[r²SCAN] Cu3Au-type Pt3Zn: unscreened free-carrier plasma energy ħω_p = 6.59 eV, localized surface plasmon resonance quality factor −ε_1/ε_2 at 633 nm = 0.21, solar absorptance of an opaque sample = 31 %, visible light transmittance of a 10 nm film = 15 %, mean ε2 over 800–2500 nm (interband only, no Drude term) = 34
[r²SCAN] cubic Lu3Ni6Si2 [Im-3m]: unscreened free-carrier plasma energy ħω_p = 1.66 eV, lowest plasmon energy = 16.25 eV, localized surface plasmon resonance quality factor −ε_1/ε_2 at 633 nm = 0.43, solar absorptance of an opaque sample = 39 %, visible light transmittance of a 10 nm film = 20 %, mean ε2 over 800–2500 nm (interband only, no Drude term) = 45
[r²SCAN] tetragonal Nb2Co2Ir [P4/mbm]: unscreened free-carrier plasma energy ħω_p = 2.90 eV, smallest principal value of unscreened ħω_p = 2.51 eV, lowest plasmon energy = 14.29 eV, solar absorptance of an opaque sample = 42 %, visible light transmittance of a 10 nm film = 15 %, hyperbolic spectral bandwidth Δ(ħω) = 0.00 eV
[r²SCAN] monoclinic Y3Zn2Ge4 [C2/m]: unscreened free-carrier plasma energy ħω_p = 2.90 eV, smallest principal value of unscreened ħω_p = 2.19 eV, lowest plasmon energy = 15.07 eV, solar absorptance of an opaque sample = 45 %, visible light transmittance of a 10 nm film = 22 %, hyperbolic spectral bandwidth Δ(ħω) = 0.00 eV
[r²SCAN] orthorhombic Ti2NbMo3 [Imma]: unscreened free-carrier plasma energy ħω_p = 6.11 eV, smallest principal value of unscreened ħω_p = 5.58 eV, lowest plasmon energy = 10.98 eV, localized surface plasmon resonance quality factor −ε_1/ε_2 at 633 nm = 0.11, solar absorptance of an opaque sample = 31 %, visible light transmittance of a 10 nm film = 22 %
[r²SCAN] SrZrPt [P4/nmm]: unscreened free-carrier plasma energy ħω_p = 3.55 eV, smallest principal value of unscreened ħω_p = 1.35 eV, lowest plasmon energy = 11.07 eV, localized surface plasmon resonance quality factor −ε_1/ε_2 at 633 nm = 0.04, solar absorptance of an opaque sample = 54 %, visible light transmittance of a 10 nm film = 40 %
[r²SCAN] tetragonal La2NbIr3Ge4 [P-4m2]: unscreened free-carrier plasma energy ħω_p = 3.43 eV, smallest principal value of unscreened ħω_p = 2.30 eV, lowest plasmon energy = 16.13 eV, solar absorptance of an opaque sample = 46 %, visible light transmittance of a 10 nm film = 28 %, hyperbolic spectral bandwidth Δ(ħω) = 0.00 eV
[r²SCAN] tetragonal Zr2CoGa8 [P4/mmm]: unscreened free-carrier plasma energy ħω_p = 5.02 eV, smallest principal value of unscreened ħω_p = 3.39 eV, lowest plasmon energy = 15.27 eV, solar absorptance of an opaque sample = 38 %, visible light transmittance of a 10 nm film = 20 %, hyperbolic spectral bandwidth Δ(ħω) = 0.00 eV
[r²SCAN] hexagonal La10Sn3P3 [P-62m]: unscreened free-carrier plasma energy ħω_p = 1.36 eV, lowest plasmon energy = 12.62 eV, solar absorptance of an opaque sample = 52 %, visible light transmittance of a 10 nm film = 33 %, hyperbolic spectral bandwidth Δ(ħω) = 0.00 eV, mean ε2 over 800–2500 nm (interband only, no Drude term) = 25
[r²SCAN] cubic Ti6IrZn [Pm-3]: unscreened free-carrier plasma energy ħω_p = 2.69 eV, lowest plasmon energy = 16.17 eV, localized surface plasmon resonance quality factor −ε_1/ε_2 at 633 nm = 0.28, solar absorptance of an opaque sample = 38 %, visible light transmittance of a 10 nm film = 23 %, mean ε2 over 800–2500 nm (interband only, no Drude term) = 53
[r²SCAN] Heusler Rh2MnGe: unscreened free-carrier plasma energy ħω_p = 4.72 eV, lowest plasmon energy = 19.29 eV, solar absorptance of an opaque sample = 50 %, visible light transmittance of a 10 nm film = 28 %, mean ε2 over 800–2500 nm (interband only, no Drude term) = 18
[r²SCAN] ScGeSi [Cmcm]: unscreened free-carrier plasma energy ħω_p = 5.63 eV, smallest principal value of unscreened ħω_p = 4.39 eV, lowest plasmon energy = 16.77 eV, localized surface plasmon resonance quality factor −ε_1/ε_2 at 633 nm = 0.18, solar absorptance of an opaque sample = 37 %, visible light transmittance of a 10 nm film = 24 %